Computed values

hexagonal PdCaO3 in P6322 was studied in optB88-vdW (remark: doubtful: it includes the strain energy of another functional's geometry), where its formation energy per atom equals -1.75 eV atom⁻¹.
Bi-site S (4-fold site) in orthorhombic Bi3IrO7 in Cmcm (1 of 12 replaced) was studied in DFT-r2SCAN (remark: doubtful: the cell's symmetry or starting geometry may have kept it from a lower structure), where its mean density of states in a window of roughly ±0.4 eV centred on EF equals 0.366 states/eV per atom.
Within DFT-PBEsol, a (11-20)-oriented surface of trigonal Bi2Sn2Cu3Au in P3m1 (8.6 Å thick) is found to have a surface energy per unit area of 0.76 J m-2.
A (100)-oriented surface of monoclinic ZnSr2PAs in P21/m (21.1 Å thick) was studied in HISS, where its theoretical minimum direct band gap equals 1.384 eV.
Within DFT-PBEsol, Li-site Co in monoclinic ZnLiNaO2 in C2/m (1 of 6 replaced) (remark: doubtful) is found to have a theoretical largest Eg near the Fermi energy of 0.201 eV.
Neutral antisite Si on the Ge sublattice in tetragonal SnGe4SiN8 in I-4 (28-atom supercell, referenced to the pure elements) was studied in TM (remark: doubtful: it includes the strain energy of another functional's geometry), where its defect formation energy equals -2.33 eV.
HfZrAg in I4mm was studied in rev-vdW-DF2, where its mean density of states in a window of roughly ±0.2 eV centred on EF equals 0.531 states/eV per atom and its avg. Fermi velocity vF equals 4.297 10⁵ m/s.
orthorhombic La2PTe in Pmmn was studied in DFT-HSE06, where its compression modulus equals 66 GPa.